Computed values

Q: What does DFT (r2SCAN) give for an O atom (bonded to 1 Ga and 3 Zn; 3.52 Å from the defect) at interstitial H (charge -1; as H on metal; nearest metals Zn at 1.7 Å, In at 1.9 Å, Zn at 2.4 Å, In at 3.1 Å and Ga at 3.5 Å) in amorphous InGaZnO4 (remark: not checked against measurements; a learned potential made the glass; usually not the lowest form at this charge; without the cell's charged background, about 0.2 eV higher per unit of positive charge; with the core hole its sign may differ)?
A: The initial-state chemical shift of the O 1s binding energy from its mean in the defect-free film is 0.74 eV and the initial-state oxygen 1s core-electron binding energy minus that of the same atom without the defect is -0.04 eV.